First-principles data

With r²SCAN, we obtain for Ni<sub>2</sub>CuZn<sub>5</sub> (No. 139) an a of 5.275 Å and a c-axis lattice parameter of 7.100 Å.